GeSi13 in Cm, at 0.5 GPa | HSE06@PBE | calculated minimum direct band gap: 1.298 eV
AlMoN2 in P-3m1, cell parameters taken from CrMoN2 | DFT-r2SCAN | average nearest-neighbour interatomic distance: 2.050 angstrom | mean distance between the aluminum site and the 6 closest atoms: 1.997 angstrom